DFT results

trigonal VTaN₂ in P3̄m1, No. 164 was studied in LDA (remark: without LO-TO splitting), where its highest-frequency Γ mode without LO–TO splitting equals 611 1/cm. trigonal TiSiC₂ in P3m1, No. 156 was studied in SevenNet-l3i5 (machine-learned potential), where its volume equals 11.8 Å³ per atom.